Simulation summary

We ran r²SCAN on a Ta interstitial (Taᵢ) in GaN (most stable geometry for each charge state) (remark: the same atoms are lower as another defect; not checked against measurements) and found that its (+3/+2) defect level above the top of the valence band is 1.70 eV, its pressure coefficient of the energy separation from the VBM up to the (+3/+2) level is -3 meV/GPa and its pressure derivative of the (+3/+2) level depth below the conduction-band minimum is 39 meV/GPa.

When the vacancy-H pair (V_O–Hᵢ) in β-Ga₂O₃ [C2/m, No. 12] (O site in a shell of 3 Ga, mean radius 1.91 Å, charge states +3 and +2 with net moments of 0 μB and 1 μB respectively, the +3 state being metastable) is calculated with r²SCAN (remark: it has rearranged away from the named sites; one charge is never the lowest (negative U); the pair isn't bound at some charges; this method missed its lab check), the (+3/+2) defect level above the top of the valence band is 1.31 eV and the (+3/+2) defect level below the bottom of the conduction band is 1.72 eV.

When Ge substituting for Se in free-standing monolayer 1T-PtSe₂ is calculated with dielectric-dependent range-separated hybrid r2SCAN (remark: such values missed their lab check), the (+1/0) defect level above the top of the valence band is 0.35 eV, the (+1/0) defect level below the bottom of the conduction band is 2.12 eV, the vacuum-referenced (+1/0) charge transition level is -6.09 eV, the (0/-1) defect level above the top of the valence band is 1.73 eV, the (0/-1) defect level below the bottom of the conduction band is 0.74 eV and the vacuum-referenced (0/-1) charge transition level is -4.71 eV.

When a P interstitial (Pᵢ) in rhombohedral Pb₂ZrTiO₆ [R3m, No. 160] is calculated with r2SCAN with HSE06 band edges (remark: a lower state may be missing; an unsure finite-size correction; the host's gap is unsure), the (+5/+3) defect level above the top of the valence band is 2.00 eV and the (+5/+3) defect level below the bottom of the conduction band is 1.88 eV.

When Sn on the Sb site (Sn_Sb) in alpha-Sb₂Te₃ is calculated with r2SCAN+rVV10 with HSE06 band edges + a hydrogenic model with r2SCAN's band mass (remark: an unsure finite-size correction; spin-orbit coupling matters here, and is left out; this method missed its lab check), the (0/-1) defect level above the top of the valence band is 0.00 eV and the (0/-1) defect level below the bottom of the conduction band is 0.43 eV.

We ran r2SCAN with HSE06 band edges on Na on the Ce site (Na_Ce) in fluorite CeO₂ (remark: r2SCAN misplaces the host's 4f levels; the host's gap may be too narrow; the carriers probably lie mostly on the host's atoms) and found that its (+1/0) defect level above the top of the valence band is 0.74 eV, its (+1/0) defect level below the bottom of the conduction band is 2.89 eV, its (0/-3) defect level above the top of the valence band is 1.36 eV and its (0/-3) defect level below the bottom of the conduction band is 2.27 eV.

We ran r2SCAN+rVV10+SOC on the in-layer C interstitial defect in free-standing ML 2H-WS₂ (remark: the same atoms are lower as another defect; such values missed their lab check) and found that its (+2/0) defect level above the top of the valence band is -0.21 eV, its (+2/0) defect level below the bottom of the conduction band is 1.93 eV and its vacuum-referenced (+2/0) charge transition level is -5.94 eV.

When Br on the O site (Br_O) in rutile SnO₂ is calculated with HSE06 + a hydrogenic model with r2SCAN's band mass (remark: the host's gap may be too narrow; this method missed its lab check), the (+1/0) defect level above the top of the valence band is 2.84 eV and the (+1/0) defect level below the bottom of the conduction band is 0.03 eV.